DFT results

Task: estimate the r2SCAN+rVV10 with HSE06 band edges result for P63mc CdS(11-20) on P3221 CaIr2P2(10-10).
Answer: valence offset (film less substrate) -1.43 eV and conduction offset (film less substrate) 0.09 eV

Q: What does r2SCAN+rVV10 with HSE06 band edges give for Pnma Cs₂S(001) on I4mm BaSrTi₂O₆(110) [perovskite (100)]?
A: The valence offset (film less substrate) is 2.20 eV and the conduction offset (film less substrate) is 2.11 eV.

Task: estimate the r2SCAN+rVV10 with HSE06 band edges result for P4̄m2 AlInP₂(112) [zincblende (110)] on R3̄m NaScO₂(0001).
Answer: valence offset (film less substrate) -0.94 eV and conduction offset (film less substrate) -4.54 eV

Task: estimate the r2SCAN+rVV10 with HSE06 band edges result for Cmcm Ta₃N₅(001) on R3m KBrO₃(112̄0).
Answer: valence offset (film less substrate) 1.83 eV and conduction offset (film less substrate) -0.72 eV

Task: estimate the r2SCAN+rVV10 with HSE06 band edges result for I-42d CdSiAs2(110) on I-42d ZnCN2(100).
Answer: valence offset (film less substrate) 2.00 eV and conduction offset (film less substrate) -1.46 eV

Q: What does r2SCAN+rVV10 with HSE06 band edges give for F4̄3m ZnTe(110) on P4̄m2 CdZnTe₂(100) [zincblende (110)], lattice match 4 (remark: this method missed its lab check)?
A: The valence offset (film less substrate) is -0.28 eV and the conduction offset (film less substrate) is 0.22 eV.

Task: estimate the r2SCAN+rVV10 result for P4̄m2 InGaAs₂(112) [zincblende (110)] on I4̄2d CdGeAs₂(110), lattice match 3 (remark: not checked against measurements).
Answer: valence offset (film less substrate) 0.03 eV and conduction offset (film less substrate) 0.15 eV

Task: estimate the r2SCAN+rVV10 with HSE06 band edges result for Pm3̄m LaAlO₃(110) on Fm3̄m Cs₂PbCl₆(110).
Answer: valence offset (film less substrate) 1.17 eV and conduction offset (film less substrate) 3.62 eV

Q: What does r2SCAN+rVV10 with HSE06 band edges give for P3̄m1 La₂O₃(011̄1) on Cmcm BaZnOS(011)?
A: The valence offset (film less substrate) is -1.37 eV and the conduction offset (film less substrate) is 0.52 eV.

Q: What does r2SCAN+rVV10 give for F4̄3m AlP(110) on I4̄2d ZnGeP₂(110), lattice match 4 (remark: this method missed its lab check)?
A: The valence offset (film less substrate) is -0.62 eV and the conduction offset (film less substrate) is -0.14 eV.

Task: estimate the r2SCAN+rVV10 with HSE06 band edges result for P4/nmm ThOTe(001) on Fd3̄m MgAl₂O₄(100).
Answer: valence offset (film less substrate) 4.10 eV and conduction offset (film less substrate) -2.63 eV

Task: estimate the r2SCAN+rVV10 with HSE06 band edges result for F-43m BP(110) on Fd-3m La2Zr2O7(110).
Answer: valence offset (film less substrate) 2.43 eV and conduction offset (film less substrate) -1.17 eV

Task: estimate the r2SCAN+rVV10 with HSE06 band edges result for Cmcm BaPdS₂(010) on P4/nmm LaSF(001).
Answer: valence offset (film less substrate) 1.67 eV and conduction offset (film less substrate) 0.52 eV

Task: estimate the r2SCAN+rVV10 with HSE06 band edges result for Pnma Ca₃SiO(100) on F4̄3m GaP(110).
Answer: valence offset (film less substrate) 0.91 eV and conduction offset (film less substrate) -0.75 eV

Q: What does HSE06 give for F4̄3m InP(100) on I4̄2d CdSnAs₂(100), lattice match 3 (remark: not checked against measurements)?
A: The valence offset (film less substrate) is -0.48 eV and the conduction offset (film less substrate) is 0.72 eV.

Q: What does r2SCAN+rVV10 with HSE06 band edges give for Fm-3m HfO2(111) on I4/mmm Pr2O2Te(101) (remark: 4f levels left out)?
A: The valence offset (film less substrate) is -4.71 eV and the conduction offset (film less substrate) is -1.53 eV.